compound	space group	functional	result
HfCu8In3	R3m	r2SCAN meta-GGA	bare Drude plasma energy 3.55 eV; lowest volume plasmon energy E_p 13.23 eV; localised surface plasmon Q factor (−ε_1/ε_2) for 633 nm light 0.59; solar absorptance α_s (opaque) 32 %; visible light transmission (VLT) through a 10 nm film 19 %; hyperbolic bandwidth 0.00 eV
Cr2CoRu	Pmmm	r2SCAN meta-GGA	bare Drude plasma energy 4.79 eV; lowest bare plasma energy over all polarisations 4.31 eV; lowest volume plasmon energy E_p 10.04 eV; solar absorptance α_s (opaque) 39 %; visible light transmission (VLT) through a 10 nm film 13 %; hyperbolic bandwidth 0.00 eV
In4SnTe5	I4/mmm	r2SCAN+rVV10	bare Drude plasma energy 5.01 eV; lowest bare plasma energy over all polarisations 4.95 eV; lowest volume plasmon energy E_p 14.15 eV; solar absorptance α_s (opaque) 42 %; visible light transmission (VLT) through a 10 nm film 19 %; hyperbolic bandwidth 0.00 eV
Mg4HfPd5	P4/mmm	r2SCAN meta-GGA	bare Drude plasma energy 5.95 eV; lowest bare plasma energy over all polarisations 5.87 eV; lowest volume plasmon energy E_p 13.02 eV; localised surface plasmon Q factor (−ε_1/ε_2) for 633 nm light 0.95; solar absorptance α_s (opaque) 28 %; visible light transmission (VLT) through a 10 nm film 43 %